1. magnesium manganese fluoride Mg2MnF6 in P-31m: r2SCAN+U (remark: the magnetic order is undecided) largest atomic magnetic moment 4.32 μ_B, net magnetization 0.00 T, E(lowest non-FM order) − E(FM) 0.0 meV per magnetic atom